{"formula": "LaNi4In6", "sg": "I-42m", "xc": "v2-sregTM", "density of states within about 0.4 eV of the Fermi energy [states/eV per atom]": 0.460}
{"formula": "Ca2Ge3O8", "sg": "C2/m", "xc": "DFT (PBEsol)", "remark": "doubtful", "orientationally averaged effective hole mass (harmonic average) [m0]": 2.416}